{"formula": "bare TiN(100)", "case": "reaction AlH3(NMe3) → AlH3* + NMe3* (AlH3(NMe3) = trihydrido(trimethylamine)aluminium), 1.16 nm² cell, gas at 10 Pa", "xc": "transition-state theory on rev-vdW-DF2//r2SCAN+rVV10", "remark": "this method missed its lab check on sticking probabilities; a lower path may exist; its electronic state is in doubt; the product can fall back, so it assumes a further step that takes 1 s; the saddle may be that of another motion", "log10(r_net / s⁻¹) per site at 150 °C, competing reactions neglected": 2.2, "log10(r_net / s⁻¹) per site at 250 °C, competing reactions neglected": 1.7, "log10(r_net / s⁻¹) per site at 350 °C, competing reactions neglected": 1.2, "log10(r_net / s⁻¹) per site at 450 °C, competing reactions neglected": -0.3}
{"formula": "bare W(110)", "case": "reaction C3H7O* → C3H6 + OH* at a full inhibitor layer of isopropanol (bound by iPrOH → C3H7O* + ½ H2; 4.0 per nm²), 1.48 nm² cell", "xc": "transition-state theory on optB88-vdW//r2SCAN+rVV10", "remark": "r2SCAN+rVV10 missed its lab check on layers' densities and losses; the loss may only thin the layer; with estimated vibrations", "log10(r_net / s⁻¹) per site at 150 °C, competing reactions neglected": 1.9, "log10(r_net / s⁻¹) per site at 250 °C, competing reactions neglected": 4.1, "log10(r_net / s⁻¹) per site at 350 °C, competing reactions neglected": 5.6, "log10(r_net / s⁻¹) per site at 450 °C, competing reactions neglected": 6.7}
{"formula": "amorphous HfO2 with 6.7 OH/nm²", "case": "reaction Hf(NMe2)4 → HfC8H24N4(H)* (in which the surface's O-H bond parts, with what it took from the surface in brackets; Hf(NMe2)4 = tetrakis(dimethylamido)hafnium) at a full inhibitor layer of butyltrihydroxysilane (bound by Si(nBu)(OH)3 + OH* → SiC4H11O3* + H2O; 4.2 per nm²), at a gas pressure of 10 Pa, in a 1.19 nm² simulation cell", "xc": "transition-state theory on ωB97M-V//r2SCAN+rVV10", "remark": "not checked against measurements; from a constrained structure, not a true saddle; one patch of a glass that a learned potential made; the product can fall back, so it assumes a further step that takes 1 s; the reference layer relaxed to a lower form; the top may be a constrained point on the way into the layer; with estimated vibrations", "log10(r_net / s⁻¹) per site at 150 °C, competing reactions neglected": -7.0, "log10(r_net / s⁻¹) per site at 250 °C, competing reactions neglected": -9.4, "log10(r_net / s⁻¹) per site at 350 °C, competing reactions neglected": -11.2}
{"formula": "clean ruthenium (0001) surface", "case": "reaction [C4H9S]* + SiH(NMe2)3 → NMe2* + [C4H9S]SiH(NMe2)2 (SiH(NMe2)3 = tris(dimethylamino)silane) at a full inhibitor layer of butanethiol (bound by BuSH → C4H9S* + ½ H2; 5.7 per nm²), at a gas pressure of 10 Pa, in a 1.57 nm² simulation cell", "xc": "transition-state theory on optB88-vdW//r2SCAN+rVV10", "remark": "not checked against measurements; from a constrained structure, not a true saddle; the final products' energy is unknown; with estimated vibrations", "log10(r_net / s⁻¹) per site at 150 °C, competing reactions neglected": -74.3, "log10(r_net / s⁻¹) per site at 250 °C, competing reactions neglected": -60.9, "log10(r_net / s⁻¹) per site at 350 °C, competing reactions neglected": -51.7}
{"formula": "amorphous SiO2 with 4.1 OH per nm²", "case": "reaction O-H* + Mo(NMe2)4 → O-Mo(NMe2)3* + HNMe2 (Mo(NMe2)4 = tetrakis(dimethylamido)molybdenum) at a full inhibitor layer of bis(dimethylamino)dimethylsilane (bound by SiMe2(NMe2)2 + H* → SiC4H12N* + C2H7N; 2.1 per nm²), less one molecule per cell,, 1.45 nm² cell, gas at 10 Pa", "xc": "transition-state theory on optB88-vdW//r2SCAN+rVV10", "remark": "not checked against measurements; one patch of a glass that a learned potential made; the reference layer relaxed to a lower form; the slab has a lower form; with estimated vibrations", "log10(r_net / s⁻¹) per site at 150 °C, competing reactions neglected": 2.4, "log10(r_net / s⁻¹) per site at 250 °C, competing reactions neglected": 1.3, "log10(r_net / s⁻¹) per site at 350 °C, competing reactions neglected": 0.5}
{"formula": "a-Si3N4 surface at coverages of 4.3 nm⁻² for F and 4.3 nm⁻² for NH", "case": "reaction Ru(dmbd)(CO)3 → RuC9H10O3* (in which the surface's Si-N bond parts; Ru(dmbd)(CO)3 = tricarbonyl(2,3-dimethylbutadiene)ruthenium), at a gas pressure of 10 Pa, in a 1.16 nm² simulation cell", "xc": "transition-state theory on optB88-vdW//r2SCAN+rVV10", "remark": "r2SCAN+rVV10 missed its lab check on sticking probabilities; its edge-sharing tetrahedra may be unusually reactive; one patch of a glass that a learned potential made; the product can fall back, so it assumes a further step that takes 1 s; the slab has a lower form; with estimated vibrations", "log10(r_net / s⁻¹) per site at 150 °C, competing reactions neglected": -16.3, "log10(r_net / s⁻¹) per site at 250 °C, competing reactions neglected": -13.7, "log10(r_net / s⁻¹) per site at 350 °C, competing reactions neglected": -12.1, "log10(r_net / s⁻¹) per site at 450 °C, competing reactions neglected": -12.2}
{"formula": "clean copper (111) surface", "case": "reaction Ru(dmpd)2 → C14H21Ru* + H* (by C-H scission; Ru(dmpd)2 = bis(2,4-dimethylpentadienyl)ruthenium), at a gas pressure of 10 Pa, in a 1.48 nm² simulation cell", "xc": "transition-state theory on rev-vdW-DF2//r2SCAN+rVV10", "remark": "this method missed its lab check on sticking probabilities; assumes that the H is carried off", "log10(r_net / s⁻¹) per site at 150 °C, competing reactions neglected": -4.4, "log10(r_net / s⁻¹) per site at 250 °C, competing reactions neglected": -3.7, "log10(r_net / s⁻¹) per site at 350 °C, competing reactions neglected": -3.2, "log10(r_net / s⁻¹) per site at 450 °C, competing reactions neglected": -2.8}
{"formula": "amorphous Al2O3 with 7.2 OH/nm²", "case": "reaction O-[C4H12NSi]* + WF6 → O-WF5* + [C4H12NSi]F at a full inhibitor layer of bis(dimethylamino)dimethylsilane (bound by SiMe2(NMe2)2 + H* → SiC4H12N* + C2H7N; 1.8 per nm²), at a gas pressure of 10 Pa, in a 1.11 nm² simulation cell", "xc": "transition-state theory on r2SCAN+rVV10", "remark": "not checked against measurements; an unconfirmed saddle; one patch of a glass that a learned potential made; the slab has a lower form; with estimated vibrations", "log10(r_net / s⁻¹) per site at 400 °C, competing reactions neglected": -7.6, "log10(r_net / s⁻¹) per site at 550 °C, competing reactions neglected": -6.4}